| Crystal | Symmetry | System | Method | Result |
|---|---|---|---|---|
| TaScO4 | Cmmm | +1.6% biaxial strain parallel to (001), zero out-of-plane strain | MACE-MPA-0+D3(BJ) (machine-learned potential) | energy relative to the unstrained cell 7.992 meV/atom; mean in-plane stress, positive in tension 6.420 GPa |
| Co3Pd3In2Bi2 | Pmm2 | +2% biaxial strain in the (010) plane | PET-OMat-S (machine-learned potential) | energy relative to the unstrained cell 8.703 meV/atom; mean in-plane stress, positive in tension 3.571 GPa |
| WS2 | P6_3/mmc | ε_biax = +1.5% in the (0001) plane | PBE+D3(BJ) | energy relative to the unstrained cell 6.976 meV/atom; mean in-plane stress, positive in tension 4.303 GPa |
| CaSn | Cmcm | +2% uniaxial strain along [001] | PET-OMat-S (machine-learned potential) | energy relative to the unstrained cell 1.707 meV/atom; uniaxial stress, positive in tension 0.877 GPa |